Compound  Symmetry  Case  Method  Remark  Result
MnCoIn  I4mm  -  HSE06  -  ΔE_f -0.15 eV per atom
LaHf  Pm-3m  -  AM05  without LO-TO splitting  ω_max(Γ) 128 1/cm
Ca3Fe2O5Br2  I4/mmm, No. 139  -  LDA  -  density of states N(E) averaged over approximately E_F ± 0.4 eV 0.378 states/eV per atom; spin polarization ratio near the Fermi energy -26.33 %; largest on-site spin moment 3.083 μB
Fe4Co4PtNi  Amm2, No. 38  -  mBEEF  doubtful: it includes the strain energy of another functional's geometry  ΔE_f -0.12 eV per atom
Li2SnGeS4  Cm, No. 8  -  LDA  -  ΔE_f -0.90 eV per atom
ordered Cs0.5Na0.5Br  P4/nmm, No. 129  -  mTASK  doubtful  hole effective mass (harmonic mean over directions) 1.548 m_0
Fe7Pd9  I4/mmm, No. 139  +1% biaxial strain in the (110) plane  MEAM (force field)  not the ground state; doubtful: it relaxed to a cell whose proportions differ from the given one's by over 8%  strain energy 2.104 meV/atom; mean in-plane stress (negative in compression) 2.420 GPa
Pd8Zn3  C2/m, No. 12  -  SevenNet-0 (machine-learned potential)  -  V/N 15.1 Å³/atom
W2RhAl3  R-3m  -  SevenNet-0 (machine-learned potential)  without LO-TO splitting  ω_max(Γ) 497 1/cm
CSi5  C222  -  PBEsol0  -  calculated minimum direct band gap 0.963 eV
orthorhombic BaSiO3  -  at 6 GPa  r²SCAN  -  V/N 14.7 Å³/atom
NaAgSe  Cmme, No. 67  -  r²SCAN  doubtful: it relaxed to a cell whose proportions differ from the given one's by over 8%  calculated minimum direct band gap 2.608 eV
ordered Sc0.2Al0.8N  Immm, No. 71  -3.6% biaxial strain in the (001) plane, other dimensions held  r²SCAN  doubtful: two programs disagree under PBEsol  strain energy 53.30 meV/atom
ScAuAg  P4/mmm, No. 123  -  PBEsol  -  elastic stiffness c33 220.2 GPa; elastic stiffness c44 58.85 GPa; Voigt-Reuss-Hill Poisson ratio ν_VRH 0.337
C14H24CoN2O15As4  C2/c, No. 15  -  PBEsol+SOC  -  largest on-site spin moment 2.569 μB; maximum on-site orbital magnetic moment (absolute value) 0.233 μB
Hf3MoS5Te3  P3m1, No. 156  -  HSEsol  -  calculated band gap 0.00 eV